First-principles data

ScBC(11-20) slab in P63/mmc, #194, slab thickness = 8.7 Å; GGA-PBEsol; density of states within about 0.2 eV of the Fermi energy 0.386 states/eV per atom